Crystal & Case & Method & Remark & Result \\
\hline
C on O's site with added H near the interface of amorphous HfO2 on amorphous InGaZn4O7 & 0.2 Å into the amorphous HfO2 from interface 1 & HSE & one site in one model; a metastable level; the glass itself may hold the carrier; its depth differs with its charge; this method missed its lab check & (0/-1) charge transition level above the VBM of amorphous InGaZn$_4$O$_7$ 2.13 eV \\
N_O defect near the interface between amorphous Al$_2$O$_3$ and the amorphous InGaZn$_4$O$_7$ beneath it & interface 1, depth 6.4 Å into a-InGaZn$_4$O$_7$, CN(Ga) = 1, CN(In) = 1, CN(Zn) = 2 & HSE & one site in one model; a nearby site is lower; a lower state of another sort isn't counted; includes a wider rearrangement of the stack; not converged with the cell's size; this method missed its lab check & (+5/+2) charge transition level above the VBM of amorphous InGaZn$_4$O$_7$ 1.34 eV; E$_c$ − E(+5/+2), amorphous InGaZn$_4$O$_7$ 1.13 eV; (+5/+2) charge transition level above the VBM of amorphous Al$_2$O$_3$ 1.01 eV; E$_c$ − E(+5/+2), amorphous Al$_2$O$_3$ 4.43 eV \\